crystal & symmetry & case & functional & result \\
\hline
molybdenum monocarbide (110) surface & F-43m, no. 216 & d$_{slab}$ = 4.9 Å & PBEsol & mean nearest-neighbour distance 1.952 angstrom; slab thickness d between the centres of the outermost atoms 3.705 angstrom; min. internuclear distance 1.903 angstrom \\
wurtzite AlSb & P63mc & (10-10) surface, 3.8 Å film & PBE & mean nearest-neighbour distance 2.655 angstrom; slab thickness d between the centres of the outermost atoms 2.008 angstrom; min. internuclear distance 2.655 angstrom \\
ordered Sc$_{0.5}$In$_{0.5}$N & - & slab model of the (11-20) surface, ≈8-Å-thick layer, film plane {110} in the underlying cubic frame, outermost N exchanged for As & PBEsol & mean nearest-neighbour distance 2.275 angstrom; geometric thickness (center to center of the outermost atoms) 8.784 angstrom; substituent–host nearest-neighbor distance in the film 2.562 angstrom \\
KMgBi & - & slab model of the (100) surface, approximately 7 Å thick, indexed in the ordered unit cell, with Hg on the outermost K sites & PBEsol & mean nearest-neighbour distance 3.055 angstrom; geometric thickness (center to center of the outermost atoms) 5.003 angstrom; substituent–host nearest-neighbor distance in the film 3.279 angstrom \\